DFT results

Crystal  Symmetry  Method  Result
Y<sub>2</sub>Pt<sub>8</sub>As  Amm2, orthorhombic  r2SCAN  single-crystal elastic constant C11 294 GPa; single-crystal elastic constant C12 119 GPa; single-crystal elastic constant C13 133 GPa; single-crystal elastic constant C22 225 GPa; single-crystal elastic constant C23 133 GPa; single-crystal elastic constant C33 224 GPa
C12H12CoS  C2  r2SCAN+rVV10  single-crystal elastic constant C44 3.5 GPa; single-crystal elastic constant C55 1.6 GPa; single-crystal elastic constant C66 5.5 GPa; single-crystal elastic constant C15 -0.8 GPa; single-crystal elastic constant C25 0.6 GPa; single-crystal elastic constant C35 2.0 GPa